Calculations on LaCu5Ag in #62 with DFT (r2SCAN) yield a plasma frequency of 3.35 eV, a rms Fermi velocity of 3.83 ×10⁵ m/s, a resistivity times mean free path of 18.5 ×10⁻¹⁶ Ω m², a lowest plasma frequency of 3.00 eV, a highest plasma frequency of 3.79 eV and a resistivity times mean free path along best axis of 15.0 ×10⁻¹⁶ Ω m².

With DFT (r2SCAN), we obtain for YNi2Ge in #62 a plasma frequency of 2.29 eV, a rms Fermi velocity of 2.65 ×10⁵ m/s, a resistivity times mean free path of 27.6 ×10⁻¹⁶ Ω m², a lowest plasma frequency of 1.68 eV, a highest plasma frequency of 2.97 eV and a resistivity times mean free path along best axis of 16.8 ×10⁻¹⁶ Ω m².

Calculations on Cr3C in #63 with DFT (r2SCAN) yield a plasma frequency of 2.48 eV, a rms Fermi velocity of 1.82 ×10⁵ m/s, a resistivity times mean free path of 15.8 ×10⁻¹⁶ Ω m², a lowest plasma frequency of 1.06 eV, a highest plasma frequency of 3.43 eV and a resistivity times mean free path along best axis of 9.01 ×10⁻¹⁶ Ω m².

Calculations on Ta2WSe6 in C2/m with r²SCAN+rVV10 yield a plasma frequency of 1.71 eV, a rms Fermi velocity of 3.00 ×10⁵ m/s, a resistivity times mean free path of 54.8 ×10⁻¹⁶ Ω m², a lowest plasma frequency of 0.90 eV, a highest plasma frequency of 2.48 eV and a resistivity times mean free path along best axis of 28.1 ×10⁻¹⁶ Ω m².

Calculations on Hf3TaMn3Fe5 in #156 with DFT (r2SCAN) yield a plasma frequency of 2.09 eV, a rms Fermi velocity of 2.22 ×10⁵ m/s, a resistivity times mean free path of 27.5 ×10⁻¹⁶ Ω m², a lowest plasma frequency of 2.00 eV, a highest plasma frequency of 2.26 eV and a resistivity times mean free path along best axis of 22.5 ×10⁻¹⁶ Ω m².

With DFT (r2SCAN), we obtain for Hf5FeRu4 in P4/mmm a plasma frequency of 3.29 eV, a rms Fermi velocity of 5.45 ×10⁵ m/s, a resistivity times mean free path of 27.0 ×10⁻¹⁶ Ω m², a lowest plasma frequency of 2.26 eV, a highest plasma frequency of 3.70 eV and a resistivity times mean free path along best axis of 21.5 ×10⁻¹⁶ Ω m².

With DFT (r2SCAN), we obtain for Fe2Al in #141 a plasma frequency of 4.48 eV, a rms Fermi velocity of 4.47 ×10⁵ m/s, a resistivity times mean free path of 13.6 ×10⁻¹⁶ Ω m², a lowest plasma frequency of 3.57 eV, a highest plasma frequency of 4.87 eV and a resistivity times mean free path along best axis of 12.2 ×10⁻¹⁶ Ω m².

Calculations on Sc8CAs3S3 in #166 with DFT (r2SCAN) yield a plasma frequency of 2.91 eV, a rms Fermi velocity of 3.53 ×10⁵ m/s, a resistivity times mean free path of 22.1 ×10⁻¹⁶ Ω m², a lowest plasma frequency of 2.71 eV, a highest plasma frequency of 3.01 eV and a resistivity times mean free path along best axis of 20.7 ×10⁻¹⁶ Ω m².

Calculations on YbVO3 in #2 with r²SCAN+U yield a plasma frequency of 0.39 eV, a rms Fermi velocity of 0.29 ×10⁵ m/s, a resistivity times mean free path of 111 ×10⁻¹⁶ Ω m², a lowest plasma frequency of 0.26 eV, a highest plasma frequency of 0.48 eV and a resistivity times mean free path along best axis of 77.7 ×10⁻¹⁶ Ω m².

Calculations on V4FeRu5 in P4/mmm with DFT (r2SCAN) yield a plasma frequency of 4.27 eV, a rms Fermi velocity of 3.25 ×10⁵ m/s, a resistivity times mean free path of 9.85 ×10⁻¹⁶ Ω m², a lowest plasma frequency of 3.46 eV, a highest plasma frequency of 4.62 eV and a resistivity times mean free path along best axis of 8.38 ×10⁻¹⁶ Ω m².

Calculations on Ba2ZnGa3Ge4 in #115 with DFT (r2SCAN) yield a plasma frequency of 4.98 eV, a rms Fermi velocity of 9.60 ×10⁵ m/s, a resistivity times mean free path of 21.5 ×10⁻¹⁶ Ω m², a lowest plasma frequency of 1.16 eV, a highest plasma frequency of 6.04 eV and a resistivity times mean free path along best axis of 15.0 ×10⁻¹⁶ Ω m².

Calculations on Y4Ru2CuZn in #166 with DFT (r2SCAN) yield a plasma frequency of 4.71 eV, a rms Fermi velocity of 5.19 ×10⁵ m/s, a resistivity times mean free path of 12.2 ×10⁻¹⁶ Ω m², a lowest plasma frequency of 4.65 eV, a highest plasma frequency of 4.74 eV and a resistivity times mean free path along best axis of 12.0 ×10⁻¹⁶ Ω m².